First-principles data

Si_Co defect 2.1 Å beneath the Al/Co-terminated (110) surface of CoAl | rev-vdW-DF2 (remark: metastable, as a structure with a displaced host atom lies lower) | height h of Si above the top atoms of the bare surface: -1.66 Å | deviation of the silicon atom from the regular lattice position: 0.48 Å | distance from the silicon atom to its nearest cobalt neighbor: 2.35 Å | distance from the silicon atom to its nearest aluminum neighbor: 2.57 Å | net charge on silicon (Bader partitioning): -0.81 e | maximum host-atom displacement Δr<sub>max</sub>: 0.45 Å